Simulation summary

compound & space group & case & theory & remark & result \\
\hline
NbMoSSe3 & Pmm2 & - & r²SCAN+D3(BJ) & - & length of lattice vector a 3.357 Å; b lattice parameter 12.68 Å; unit-cell parameter c 5.807 Å \\
ZrPdSi & Pnma & neutral Pd on the Zr site, pure-element reservoirs, 24-atom supercell & DFT (r2SCAN) & - & defect formation enthalpy ΔH_f 2.32 eV \\
Mg5Ag6Al & C2/m & neutral Mg on the Ag site (next to 6 Ag, 2 Al and 6 Mg), 24 atoms/cell & DFT (r2SCAN) & doubtful: the result may have an error that comes from the set-up or the analysis & avg. 1NN radial relaxation around the defect (+ outward, − inward) 0.022 Å \\
Nb2CSe2 & P-3m1 & ultrathin sheet, 2L & GAM & - & N(E) within ~0.2 eV of E_F 0.204 states/eV per atom \\
Sc4Ni2GaGe4 & C2/m & (110) surface plane, 11.4 Å thick film & DFT (PBEsol) & - & work function 3.43 eV \\
Fe6Pt2PdNi & P4mm & Ga substituting for Pt (site 2 of 2), 25% Ga & PBEsol+DMFT & - & largest screened d-shell local moment in the paramagnetic phase 2.607 μ_B; maximum equal-time d-shell moment 2.799 μ_B \\
LaCu2P2 & - & (10-11) slab, approximately 12 Å thick, indexed in the ordered unit cell, with Gd on the outermost La sites & hybrid DFT (HSE06) & - & calculated band gap 0.00 eV \\
CaZrP2 & R3m & (11-20) surface plane, 5.7 Å thick film & hybrid DFT (HSE06) & - & calculated lowest direct band-gap energy E_dir 0.495 eV \\
Cu2ZnAlGa & Fmm2 & - & DFT (r2SCAN) & - & volume per atom 14.4 A^3/atom \\
SnSi5C2Ge4 & P1 & - & HISS & - & N(E) within ~0.4 eV of E_F 0.121 states/eV per atom \\
4H-ZnS & P63mc & Co substituting for Zn (site 2 of 2), 1 in 16 & DFT (r2SCAN) & - & length of lattice vector a 3.804 Å; unit-cell parameter c 12.46 Å; average distance from the impurity site to the 4 nearest atoms 2.304 Å; relative variation of the volume per atom -0.317 % \\
Ba3AlN3 & P6_3/m & (0001) surface plane, 11.1 Å thick film & HISS & - & calculated lowest direct band-gap energy E_dir 1.798 eV \\
Cd2HgZn3S6 & P3m1 & Cu-on-Zn substitution (site 1 of 3), 1/12 substitution & hybrid DFT (HSE06) & - & calculated maximum gap around the Fermi energy 1.770 eV; calculated HOMO-LUMO energy gap ΔE_HL 0.000 eV \\
Au4AgCu2 & Pbam & Li-on-Au substitution (12-fold site), 1/16 substitution & r²SCAN+D3(BJ)-ATM & - & N(E) within ~0.4 eV of E_F 0.277 states/eV per atom \\
TiCo2Si & Fm-3m & (110) surface, 4.0 Å film & PBEsol+SOC & - & N(E) within ~0.2 eV of E_F 0.870 states/eV per atom; largest on-site spin moment 0.001 μ_B \\
Ca2Mg3Au2Ga & Cm & neutral Mg vacancy (next to 3 Au, 5 Ca and 4 Mg), 48-atom cell & r²SCAN+SOC & - & N(E) within ~0.4 eV of E_F 0.457 states/eV per atom \\